Task: estimate the r²SCAN result for BaWN3 in P2_1/c, #14.
Answer: computed VBM–CBM gap 1.74 eV

Task: estimate the HSE06 result for Ni2Mn3O8 in C2/m, #12.
Answer: cell volume per atom 9.9 Å³/atom